DFT results

r2SCAN run on AgCuY₂ [Amm2] finished: imaginary dielectric function ε2 (interband only) at 0.5 eV = 71, imaginary dielectric function ε2 (interband only) at 0.75 eV = 51, imaginary dielectric function ε2 (interband only) at 1 eV = 35, imaginary dielectric function ε2 (interband only) at 1.25 eV = 31, imaginary dielectric function ε2 (interband only) at 1.5 eV = 21, imaginary dielectric function ε2 (interband only) at 2 eV = 10
r2SCAN run on PdInBi [F-43m] finished: imaginary dielectric function ε2 (interband only) at 3 eV = 9.7, imaginary dielectric function ε2 (interband only) at 5 eV = 8.2
r2SCAN run on Sc₄SrO₆ [Cmcm] finished: imaginary dielectric function ε2 (interband only) at 3 eV = 0.60, imaginary dielectric function ε2 (interband only) at 5 eV = 0.82
r2SCAN run on Bi₂LaBa₃O₉ [P3̄m1] finished: imaginary dielectric function ε2 (interband only) at 3 eV = 2.0, imaginary dielectric function ε2 (interband only) at 5 eV = 1.4
r2SCAN run on Mo₂Ta₃ [I4/mmm] finished: imaginary dielectric function ε2 (interband only) at 0.5 eV = 63, imaginary dielectric function ε2 (interband only) at 0.75 eV = 40, imaginary dielectric function ε2 (interband only) at 1 eV = 24, imaginary dielectric function ε2 (interband only) at 1.25 eV = 18, imaginary dielectric function ε2 (interband only) at 1.5 eV = 18, imaginary dielectric function ε2 (interband only) at 2 eV = 24
r2SCAN run on Zn₇RhLa₂ [P4̄m2] finished: imaginary dielectric function ε2 (interband only) at 3 eV = 9.6, imaginary dielectric function ε2 (interband only) at 5 eV = 7.3
r2SCAN run on Y3ScMg4 [P4/mmm] finished: imaginary dielectric function ε2 (interband only) at 0.5 eV = 38, imaginary dielectric function ε2 (interband only) at 0.75 eV = 22, imaginary dielectric function ε2 (interband only) at 1 eV = 17, imaginary dielectric function ε2 (interband only) at 1.25 eV = 19, imaginary dielectric function ε2 (interband only) at 1.5 eV = 22, imaginary dielectric function ε2 (interband only) at 2 eV = 17
r2SCAN run on PdGa2Sn [P21/m] finished: imaginary dielectric function ε2 (interband only) at 0.5 eV = 72, imaginary dielectric function ε2 (interband only) at 0.75 eV = 62, imaginary dielectric function ε2 (interband only) at 1 eV = 57, imaginary dielectric function ε2 (interband only) at 1.25 eV = 47, imaginary dielectric function ε2 (interband only) at 1.5 eV = 41, imaginary dielectric function ε2 (interband only) at 2 eV = 30
r2SCAN run on Cu8Ge2Si [Immm] finished: imaginary dielectric function ε2 (interband only) at 3 eV = 15, imaginary dielectric function ε2 (interband only) at 5 eV = 7.3
r2SCAN+rVV10 run on tantalum disulfide [R3̄m] finished: imaginary dielectric function ε2 (interband only) at 0.5 eV = 0.02, imaginary dielectric function ε2 (interband only) at 0.75 eV = 0.21, imaginary dielectric function ε2 (interband only) at 1 eV = 3.0, imaginary dielectric function ε2 (interband only) at 1.25 eV = 9.0, imaginary dielectric function ε2 (interband only) at 1.5 eV = 8.5, imaginary dielectric function ε2 (interband only) at 2 eV = 7.0
r2SCAN run on MgHf4InC2 [P-6m2] finished: imaginary dielectric function ε2 (interband only) at 0.5 eV = 28, imaginary dielectric function ε2 (interband only) at 0.75 eV = 29, imaginary dielectric function ε2 (interband only) at 1 eV = 25, imaginary dielectric function ε2 (interband only) at 1.25 eV = 19, imaginary dielectric function ε2 (interband only) at 1.5 eV = 19, imaginary dielectric function ε2 (interband only) at 2 eV = 14
r2SCAN run on Pd₅Y₄Sr [P4/mmm] finished: imaginary dielectric function ε2 (interband only) at 0.5 eV = 47, imaginary dielectric function ε2 (interband only) at 0.75 eV = 13, imaginary dielectric function ε2 (interband only) at 1 eV = 9.4, imaginary dielectric function ε2 (interband only) at 1.25 eV = 15, imaginary dielectric function ε2 (interband only) at 1.5 eV = 16, imaginary dielectric function ε2 (interband only) at 2 eV = 9.2